formula & symmetry & system & functional & remark & result \\
\hline
amorphous InGaZnO4 of low density (5.24 g/cm³) & - & H atom (of a hydroxyl; nearest O at 0.963 and 2.64 Å; its O has Zn at 1.95 Å (which has 4 O), In at 2.19 Å (6 O)) at interstitial H (charge -1; as a hydroxyl; nearest metals Zn at 2.5 Å, Ga at 2.7 Å, In at 2.9 Å, Ga at 3.3 Å and Ga at 3.6 Å) & LAK on r2SCAN geometries & such values missed their lab check, which had only other elements; a learned potential made the glass; metals trap two of the electrons, and in HSE06 such forms are almost never as stable as charge +1; includes a lasting rearrangement of the glass & nuclear quadrupole coupling constant C_Q of ²H 0.314 MHz; electric field gradient asymmetry parameter 0.07 \\
GaAl7N8 & Cm & Mo on Al's site, an ordered alloy, on the 4b site with 4 N neighbours at a mean 1.89 Å & DD-RSH-CAM & - & Mo–N nearest-neighbour bond length for charge +3 1.84 angstrom; Mo off-site displacement, q = +3 0.03 angstrom; Mo–N nearest-neighbour bond length for charge +2 1.90 angstrom; Mo off-site displacement, q = +2 0.07 angstrom; Mo–N nearest-neighbour bond length for charge +1 1.95 angstrom; Mo off-site displacement, q = +1 0.11 angstrom \\
P42/nmc-phase Hf0.25Zr0.75O2 whose cation sites are 3.12% Sr and whose O sites are 1.56% vacant, the vacancies compensating the dopant & - & σ = 0, single SQS configuration, Zr24Hf7SrO63 & r2SCAN+rVV10 & not checked against measurements; the tetragonal cell is distorted, and is tetragonal only on average & average high-frequency dielectric constant ε∞ 4.97 \\
elementary step cyclo[C(CH2CH3)CH2CH2CH2CH2CH]* → cyclo[C(CH2CH3)CH2CH2CH2CHCH]* + H* on the Mo(321) surface & - & - & optB88-vdW//rev-vdW-DF2 & not checked against measurements & reaction energy for separately adsorbed reactants and products -0.80 eV \\
gas-phase reaction NH2Br → NHBr + H & - & - & a collision-limit estimate on CCSD(T)//PBE0-D3(BJ) & not checked against measurements & upper-bound log10 k(p→∞) at 200 °C, with k in s⁻¹ -26.4; upper-bound log10 k(p→∞) at 300 °C, with k in s⁻¹ -18.9; upper-bound log10 k(p→∞) at 400 °C, with k in s⁻¹ -13.5 \\
indium zinc oxide (amorphous, 1 In per 1 Zn) & - & O atom (bonded to 3 In and 1 Zn; 3.30 Å from the defect) at interstitial H (charge +1; as a hydroxyl; nearest metals In at 2.5 Å, In at 2.7 Å, In at 2.7 Å, Zn at 2.8 Å and Zn at 2.9 Å) & LAK on r2SCAN geometries & such values missed their lab check; a learned potential made the glass; includes a lasting rearrangement of the glass & ¹⁷O C_Q -2.07 MHz \\
ruthenium (Ru) & No. 194 & freestanding 0.8-nm-diameter nanowire oriented along the [0001] direction, periodic cell containing 16 atoms & r²SCAN & magnetic here, unlike the bulk, perhaps spuriously & mean bond-length relaxation (d_relaxed − d_ideal)/d_ideal from the ideal cut -2.1 %; maximum internuclear distance across the wire 7.6 angstrom \\
amorphous Ga2O3 & - & Ga atom (bonded to 4 O; to 5 O without the defect; 3.85 Å from the defect) at an O vacancy (charge 0; the missing O was bonded to 3 Ga; nearest metals Ga at 1.5 Å, Ga at 1.6 Å, Ga at 2.5 Å, Ga at 3.3 Å and Ga at 3.3 Å) & LAK on r2SCAN geometries & such values missed their lab check; a learned potential made the glass & NQCC C_Q for Ga-71 22.9 MHz \\
the aqueous equilibrium [Cu(OH)3(H2O)] ⇌ [Cu(OH)4]⁻ + H⁺ & - & - & ωB97M-V/C-PCM//B3LYP-D4 with no outer waters and a literature proton hydration energy & the same calculation in ωB97M-V/SMD missed its lab check & acidity constant pK_a at 25 °C 2.4 \\
amorphous SiO2 with a surface Si-CH3 density of 4.1 nm⁻² & - & etch step (*O)3Si(CH3) + HCl(g) → (*O)2SiCl(CH3) + *OH (HCl breaking the Si-O back bond), reaction site: Si, initial bonds to O: 1.62, 1.64 and 1.67 Å, to C: 1.85 Å, bond broken: 1.62 Å, cell area: 1.45 nm² & HSE06-D3(BJ)//r2SCAN+rVV10 & not checked against measurements; one patch of a glass that a learned potential made; one site of one small amorphous model & adsorption energy E_ads before reaction (negative = exothermic) -0.33 eV; reaction energy E_rxn of product formation at the best site located, referenced to infinitely separated reactants -1.63 eV \\
4H-silicon carbide & No. 186 & diffusion of interstitial Al, path: the lowest for long-range travel within one plane, charge +1 & GGA-PBEsol & a rival form or path lies close; not checked against measurements & volume of migration, defined as +∂Em/∂p 0.8 Å3; strain derivative of the migration barrier for biaxial strain in the (001) plane (tensile positive) -136 meV/%; min. dE_m/dε over orientations (uniaxial stress ∥ [100], tensile ε > 0) -142 meV/%; maximum strain derivative of the migration barrier over orientations, uniaxial stress along [100] (tensile strain positive) 69 meV/% \\
osmium (Os) & No. 194 & diffusion of interstitial O, along [001], the fastest diffusion direction, p(H2O) = p(H2) = 1 bar, assuming a dilute solution and no compound formation & r2SCAN + harmonic transition-state theory & this method missed its lab check on diffusivities; reaching this path from the most stable site may cost more & log₁₀[Φ/(atoms m⁻¹ s⁻¹)] at 100 °C -66.9; log₁₀[Φ/(atoms m⁻¹ s⁻¹)] at 400 °C -28.1; log₁₀[Φ/(atoms m⁻¹ s⁻¹)] at 800 °C -10.0 \\